r²SCAN run on ordered W₀.₆Mo₀.₄ (space group #69), uniaxially strained by +1.5% along [001], zero transverse strain (remark: doubtful) finished: energy relative to the unstrained cell = 5.170 meV/atom
r²SCAN run on GaPt₂Cr (space group #123) finished: energy of formation = -0.54 eV per atom
r2SCAN+D3(BJ) run on C₂H₆Cd (space group #14) finished: mean electron mass = 0.76 electron masses
PBEsol run on Mg8SeTe7 (space group Fmm2), +0.75% biaxial strain in the (100) plane finished: volume = 32.6 Å³ per atom
HSE06 run on Ga₄RhLaSi₂ (space group #123) (remark: without LO-TO splitting) finished: top optical phonon = 461 cm⁻¹
PBEsol run on Au₅PS₄Cl₂ (space group #8) (remark: doubtful) finished: mean electron mass = 0.44 electron masses
LDA run on Mo₈Cu (space group #139), in the TiMo₈ lattice finished: density of states within about 0.2 eV of the Fermi level = 0.810 states/eV per atom
MACE-MPA-0 (machine-learned potential) run on Sn₃CuAgNi₇ (space group #44) finished: lowest optical phonon at the zone centre (negative if imaginary) = -54.11 cm⁻¹